Computed values

## CH3F adsorbed on Al-terminated Ni2Al3(10-11)
detailed balance with unit sticking on rev-vdW-DF2 results
remark: this method missed its lab check on binding energies
log10 of the desorption rate constant in s⁻¹ (200 °C): 11.4
log10 of the desorption rate constant in s⁻¹ (300 °C): 11.8
log10 of the desorption rate constant in s⁻¹ (400 °C): 12.1

## H2O/Rh(100) adsorption system
detailed balance with unit sticking on rev-vdW-DF2 results
remark: this method missed its lab check on binding energies
log10 of the desorption rate constant in s⁻¹ (200 °C): 9.7
log10 of the desorption rate constant in s⁻¹ (300 °C): 10.5
log10 of the desorption rate constant in s⁻¹ (400 °C): 11.0

## CH3CHO adsorbed on Al/Cu-terminated η2-CuAl(001) (axes b < c < a)
detailed balance with unit sticking on rev-vdW-DF2 results
remark: this method missed its lab check on binding energies
log10 of the desorption rate constant in s⁻¹ (200 °C): -2.4
log10 of the desorption rate constant in s⁻¹ (300 °C): 1.1
log10 of the desorption rate constant in s⁻¹ (400 °C): 3.5

## Al(CH3CH(CH2)CH3)2(EtCp) adsorbed on Al-terminated NiAl(100)
detailed balance with unit sticking on optB88-vdW//rev-vdW-DF2 results
remark: the same calculation in rev-vdW-DF2 missed its lab check on binding energies; a bond is so stretched that an adsorbate may be little more than its pieces; an adsorbate's ring lies on the surface, and has nearly left its metal; some starts fell apart, so it may be short-lived
log10 of the desorption rate constant in s⁻¹ (200 °C): -12.8
log10 of the desorption rate constant in s⁻¹ (300 °C): -6.9
log10 of the desorption rate constant in s⁻¹ (400 °C): -2.7

## CH3CH(CH3)NH2 on Al/Cu-terminated θ-CuAl2(101)
detailed balance with unit sticking on optB88-vdW//rev-vdW-DF2 results
remark: the same calculation in rev-vdW-DF2 missed its lab check on binding energies
log10 of the desorption rate constant in s⁻¹ (200 °C): 4.9
log10 of the desorption rate constant in s⁻¹ (300 °C): 7.0
log10 of the desorption rate constant in s⁻¹ (400 °C): 8.4